Computed values

ωB97X-D3(BJ) predicts that gaseous PH2(NiPr2)⁺ (doublet, cation of: (diisopropylamino)phosphine) (remark: the ion is at best metastable) has a stockholder (Hirshfeld) charge on P of 0.34 e, a Hirshfeld charge on each terminal H atom bonded to the central P of 0.06 e, a stockholder charge on the diisopropylamide ligand of 0.55 e, a Hirshfeld spin population ρ_spin(P) of 0.31, a Hirshfeld Nα − Nβ for each terminal H on the central P of 0.05 and a Hirshfeld spin density on the diisopropylamido (NiPr2) ligand of 0.61.